Calculated properties

A (10-10)-oriented surface of α-Sc (5.7 Å film) was studied in PET-MAD-S 1.6 (machine-learned potential), where its surface formation energy equals 1.32 J/m². Within DFT (PBEsol), trigonal MgCdSSe (P3m1, no. 156) is found to have a GH of 15.84 GPa, a VRH-averaged elastic modulus E of 43.24 GPa, a second-order elastic constant C11 of 76.53 GPa, a second-order elastic constant C12 of 45.43 GPa, a second-order elastic constant C13 of 38.49 GPa and a second-order elastic constant C33 of 80.87 GPa. Within DFT (PBE), trigonal MgCd3Se2Te2 (P3m1, no. 156) is found to have a Debye temperature from elastic wave velocities of 173.9 K. A (11-20) slab of Bi (about 12 Å thick, with Sn for the outermost Bi) was studied in HSE06 hybrid DFT (remark: doubtful: this k-mesh is coarse for a metal), where its work function equals 3.95 eV. Within SevenNet-0 (machine-learned potential), a (11-20)-oriented surface of rhombohedral NaCrSe2 (R-3m, no. 166) (3.7 Å film) is found to have a surface formation energy of 0.32 J/m². Within DFT (PBEsol), a (11-20)-oriented surface of rhombohedral TaAl (R-3m, no. 166) (8.8 Å film) is found to have a work function of 3.84 eV. orthorhombic Cs2CdClF3 (Immm, no. 71) was studied in PBE0@PBE, where its calculated bandgap equals 5.98 eV. hexagonal Lu3Sc5Te (P-62m, no. 189) was studied in SevenNet-0 (machine-learned potential), where its Debye temperature from elastic wave velocities equals 165.7 K. A freestanding sheet of Bi2S2Se was studied in r2SCAN+D3(BJ) (remark: doubtful), where its EA equals 5.01 eV. Within r2SCAN+D3(BJ), rhombohedral Na2Li2Ta3NbO12 (R3, no. 146) is found to have a formation energy per atom of -2.89 eV atom⁻¹. A (100)-oriented surface of D022 TiAl3 (I4/mmm, no. 139) (3.8 Å film) was studied in DFT (PBEsol), where its mean nearest-neighbour distance equals 2.684 Å, its vertical distance between the film's topmost and bottommost nuclei equals 2.058 Å and its minimum distance between any two atoms equals 2.670 Å. A (001)-oriented surface of orthorhombic Ru2Rh (Cmcm, no. 63) (10.7 Å film) was studied in DFT (PBE) (remark: doubtful: it includes the strain energy of another functional's geometry), where its surface formation energy equals 2.47 J/m². Within PET-MAD-S 1.6 (machine-learned potential), Sn substituting for Nb (site 4 of 5) in Zr2TaNb5N5 (Pmm2) (1 in 10) is found to have a substitutional energy of 3.35 eV. orthorhombic InGa4As5 (Imm2, no. 44) was studied in SCAN (remark: doubtful: it includes the strain energy of another functional's geometry), where its formation energy per atom equals -0.35 eV atom⁻¹. chalcopyrite BeSiAs2 (I-42d) was studied in r2SCAN meta-GGA, where its average volume per atom equals 19.0 Å³ per atom. A sheet of Sc2Sb2S3Te3 (Cm) (1 layer) was studied in PBE+D3(BJ), where its EA equals 4.21 eV.